## clean (100) face of TiN versus amorphous Si3N4 carrying 4.3 NH2 and 4.3 NH groups per square nanometer, initial uptake of bis(ethylcyclopentadienyl)ruthenium after the inhibitor dichlorodimethylsilane (100 Pa; a layer with a one-molecule gap in each cell wherever it stays), precursor at 10 Pa
transition-state theory on r2SCAN+rVV10 (no better than guessing on published processes) results
remark: this method missed its lab check on sticking probabilities; first steps on ideal surfaces, not a film's selectivity; one patch of a glass that a learned potential made; the limits are for a further step that takes 1 s or no time; the slab has a lower form; this approach missed its lab check on selectivity; uptake on TiN(100) may be too high
lower-bound estimate of the decadic logarithm of the uptake-rate ratio of TiN(100) to Si3N4 at 250 °C: 16.3
lower-bound estimate of the decadic logarithm of the uptake-rate ratio of TiN(100) to Si3N4 at 350 °C: 13.8
upper limit of log10 of the uptake rate on TiN(100) over that on Si3N4 at 250 °C: 20.5
upper limit of log10 of the uptake rate on TiN(100) over that on Si3N4 at 350 °C: 17.3